Calculated properties

When As2Mn2Sr (space group No. 164) (-1% biaxial strain in the (0001) plane) is calculated with DFT (PBEsol) (remark: not the ground state), the cell volume per atom is 19 A^3/atom.